{"compound": "NbTaN2", "space_group": "Imm2", "method": "RPA on RPBE's orbitals, for r2SCAN's lowest face", "γ_RPA [J m⁻²]": 3.23}